DFT results

According to vdW-DF-C09, Ir substituting for Pt in fluorite-type PtSn2 (space group Fm-3m) (1 in 8) (remark: doubtful: it includes the strain energy of another functional's geometry) has a ΔE$_{sub}$ of 0.48 eV. According to BEEF-vdW, Pb$_{Ga}$ in NiGa$_{2}$O$_{4}$ (nickel gallate) (space group #141) (1 out of 8) (remark: doubtful: it includes the strain energy of another functional's geometry) has a ΔE$_{sub}$ of 3.23 eV.